polar orthorhombic (Pca21) HfO2 with B on 12.5% of the cation sites and compensating vacancies on 3.12% of the O sites, stress-free, one quasi-random Hf28B4O62 cell, uniform polarization reversal with oxygen crossing the cation planes, through Pbcm / r2SCAN (remark: the same calculation in r2SCAN+rVV10 missed its lab check; real films switch at far lower fields) / ideal coercive field from the steepest point of the switching energy profile, forward 39.3 MV/cm / intrinsic coercive field for backward switching, from the steepest slope of the energy path 46.8 MV/cm
Pca2₁ HfO₂ with 6.25% Si on the cation sites, (001) layer under equibiaxial strain of -1%, one Hf₃₀Si₂O₆₄ special quasi-random cell, domain-wall-free switching through Pbcm with oxygen displaced across the cation layers / r2SCAN (remark: the same calculation in r2SCAN+rVV10 missed its lab check; real films switch at far lower fields) / ideal coercive field from the steepest point of the switching energy profile, forward 26.7 MV/cm / intrinsic coercive field for backward switching, from the steepest slope of the energy path 21.3 MV/cm